First-principles data

Crystal	Symmetry	Case	Theory	Remark	Result
one Sr atom on free-standing monolayer 1T-SnS2 with two S vacancies, one in each face and as close as they can be	-	-	r²SCAN+rVV10	this method missed its lab check; may not be converged	ETS − E_free atom for penetration through the sheet -2.70 eV; relative energy of the pass-through transition state (zero: Sr atom in its bulk) -0.73 eV; energy relative to an adatom on the pristine sheet at the transition state for passing through 1.29 eV
bare W(110) slab	-	reaction Mo(NtBu)2(NMe2)2 → Mo(NtBu)2(NMe2)* + NMe2* (Mo(NtBu)2(NMe2)2 = bis(tert-butylimido)bis(dimethylamido)molybdenum) at a full inhibitor layer of acetylacetone (enol) (bound by Hacac → C5H7O2* + ½ H2; 2.7 per nm²), less one molecule per cell,, 1.48 nm² surface unit cell, gas-phase pressure of 10 Pa	transition-state theory on rev-vdW-DF2//r²SCAN+rVV10	not checked against measurements; its electronic state is in doubt; with estimated vibrations	Arrhenius activation energy of the reaction from the adsorbed state at 250 °C 0.72 eV; decadic logarithm of the rate coefficient in s⁻¹ for reaction out of the adsorbed state at 250 °C 6.2; log10 of the forward rate per site in s⁻¹ at 250 °C, ignoring the reverse reaction -10.7
Σ17 (410)/[001] symmetric tilt GB in B1-HfN	-	-	r²SCAN	not checked against measurements	σGB (grain boundary energy) 2.002 J/m^2; boundary excess volume Vxs per unit area 0.84 Å
amorphous phase of In-Ga-Zn-O with 2:1:1 cation stoichiometry	-	O atom (bonded to 4 In; 3.95 Å from the defect) at an O vacancy (charge +2; the missing O was bonded to 1 In, 1 Ga and 2 Zn; nearest metals Zn at 1.9 Å, Ga at 2.0 Å, In at 2.0 Å, Zn at 2.7 Å and Zn at 3.7 Å)	r²SCAN	such values missed their lab check; a learned potential made the glass; includes a lasting rearrangement of the glass	¹⁷O quadrupolar coupling constant C_Q 2.81 MHz; asymmetry ηQ of the quadrupole coupling tensor 0.73
wurtzite gallium nitride	P63mc	Ta-on-Ga substitution	DD-RSH-CAM	-	spectral width of the emission at T = 300 K (h⁺ capture, initial q = +1) 0.58 eV
gas-phase NH3⁺ formation via e⁻ + Ru(CO)(NH3) → Ru(CO) + NH3⁺ + 2e⁻	-	-	ωB97M-V//ωB97X-D3(BJ)	not checked against measurements	thermochemical reaction threshold ΔE(0 K) 11.28 eV
niobium	Im-3m	freestanding [110]-oriented nanowire, 0.63 nm in diameter,, 8 atoms per unit cell, T = 300 K, transport along the wire axis	PBEsol + non-self-consistent spin-orbit coupling on rescaled r²SCAN geometries	not checked against measurements; very sensitive to the Fermi level	Sharvin conductance 2.95 G₀; area-normalized ballistic conductance 0.750 ×10¹⁵ S/m²; Sharvin conductance per unit area relative to the bulk value 0.392; CRTA conductivity divided by the bulk value at identical τ 0.237
B at the Σ13 (510)[001] symmetric tilt grain boundary in bcc Mo	-	interstitial, 3.95 solute atoms per nm²	r²SCAN + Landauer transport	this method missed its lab check on pure metals' clean boundaries; may not be converged	additional specific resistance due to the solute 0.094 fΩ m²; ASR (area-specific resistance) 0.682 fΩ m²; 1 − T̄ (T̄ = mean electron transmission probability) 45.7 %; area-normalised Landauer conductance, G/A 0.6703 ×10¹⁵ S/m²
amorphous phase of In-Ga-Zn-O with 2:2:1 cation stoichiometry	-	Zn atom (bonded to 4 O at 1.93 to 2.08 Å), sample 7, generated by quenching, no defect introduced	LAK on r²SCAN geometries	such values missed their lab check; a learned potential made the glass	electric quadrupole interaction constant C_Q(⁶⁷Zn) 16.5 MHz
dissociation of adsorbed CCHCH2CCCH2CH2CHO into adsorbed CCHCH2CCCH2CH2CO and H on Ir(211)	-	-	harmonic transition-state theory on optB88-vdW//rev-vdW-DF2	the same calculation in rev-vdW-DF2 missed its lab check on barriers	log10 of the forward rate constant in s⁻¹ at 200 °C 8.9; log10 of the forward rate constant in s⁻¹ at 300 °C 9.7; log10 of the forward rate constant in s⁻¹ at 400 °C 10.2; log10(k_rev/s⁻¹) at 300 °C, per site at unit coverages 3.8
gas-phase dissociative electron attachment e⁻ + SiMe3(Me-amd) → SiMe2(Me-amd) + CH3⁻	-	Me-amd: N,N'-dimethylacetamidinato	ωB97M-V//ωB97X-D3(BJ)	not checked against measurements	thermochemical reaction threshold ΔE(0 K) 3.54 eV
rearranged configuration of a-Al2O3 with surface OH after HF adsorption at 7.2 molecules/nm²	-	cell area 1.11 nm²	r²SCAN+rVV10	a rebuilt layer, which a real surface needn't reach; one patch of a glass that a learned potential made	modification-induced vacuum level shift, measured against the potential deep inside the slab 1.61 eV